Simulation summary

ordered In$_{0.5}$Ga$_{0.5}$S, 2D form | GGA-PBE | nearest-neighbor distance averaged over all atoms 2.398 Å | geometric thickness (center to center of the outermost atoms) 4.982 Å | cell length a 3.757 Å | unit-cell parameter b 6.548 Å | mean S-site bond distance (CN = 3) 2.459 Å
RuSe2 (Pnnm), -2.4% uniaxial strain along [010], other dimensions held | GGA-PBEsol | nearest-neighbor distance averaged over all atoms 2.404 Å | shortest Ru–neighbor distance in the first coordination shell 2.404 Å | maximum first-shell bond length around ruthenium 2.444 Å
AlSn$_{2}$ (No. 139), -4.5% uniaxial strain along [110], other dimensions held | GGA-PBE | nearest-neighbor distance averaged over all atoms 2.989 Å | shortest Sn–neighbor distance in the first coordination shell 2.989 Å | maximum first-shell bond length around tin 3.073 Å
InGaTe2, sheet | GGA-PBEsol | nearest-neighbor distance averaged over all atoms 2.677 Å | geometric thickness (center to center of the outermost atoms) 5.264 Å | cell length a 4.178 Å | mean Te-site bond distance (CN = 3) 2.758 Å
CuPt-ordered GaAs$_{0.5}$Sb$_{0.5}$ (No. 160), -1.5% uniaxial strain along [0001], other dimensions held | GGA-PBEsol | nearest-neighbor distance averaged over all atoms 2.489 Å | shortest As–neighbor distance in the first coordination shell 2.431 Å | maximum first-shell bond length around arsenic 2.513 Å
W$_{2}$SnS$_{3}$Se$_{3}$, 2D form | GGA-PBEsol | nearest-neighbor distance averaged over all atoms 2.480 Å | geometric thickness (center to center of the outermost atoms) 3.205 Å | cell length a 5.947 Å | mean Sn-site bond distance (CN = 6) 2.728 Å
Y4Sb2Se3 (P-43m), on the lattice of Y4Sb2Te3 | GGA-PBE | nearest-neighbor distance averaged over all atoms 2.977 Å | mean Se-site bond distance (CN = 4) 3.036 Å
GaSbO$_{4}$ (gallium antimonate) (No. 152), on the lattice of GaAsO4 | GGA-PBE | nearest-neighbor distance averaged over all atoms 1.859 Å | mean Sb-site bond distance (CN = 4) 1.899 Å
Zn$_{3}$LuPAs$_{2}$ (No. 187), +1% uniaxial strain along [0001], other dimensions held | LDA | nearest-neighbor distance averaged over all atoms 2.368 Å | shortest Lu–neighbor distance in the first coordination shell 2.497 Å | maximum first-shell bond length around lutetium 2.497 Å
ordered Hf$_{0.25}$Zr$_{0.75}$O$_{2}$ (No. 38), +1.5% biaxial strain in the (001) plane, other dimensions held | GGA-PBE | nearest-neighbor distance averaged over all atoms 2.087 Å | shortest Hf–neighbor distance in the first coordination shell 2.077 Å | maximum first-shell bond length around hafnium 2.080 Å
CdS (cadmium sulphide) (No. 225), on the lattice of CaS | GGA-PBE | nearest-neighbor distance averaged over all atoms 2.858 Å | mean Cd-site bond distance (CN = 6) 2.858 Å
ordered MoSe$_{1.75}$S$_{0.25}$, 2D form, +1% biaxial strain in its plane | GGA-PBEsol | nearest-neighbor distance averaged over all atoms 2.479 Å | geometric thickness (center to center of the outermost atoms) 3.352 Å | shortest Mo–neighbor distance in the first coordination shell 2.397 Å | maximum first-shell bond length around molybdenum 2.527 Å